Q: What does optB88-vdW give for HfTe (space group P4/nmm)?
A: The electronic density of states near the Fermi level (within about 0.4 eV) is 0.677 states/eV per atom.

Q: What does optPBE-vdW give for the point defect C_S in Y8BTe4S3 (space group R-3m) (substituted fraction x = 1/6)?
A: The electronic density of states near the Fermi level (within about 0.4 eV) is 0.348 states/eV per atom.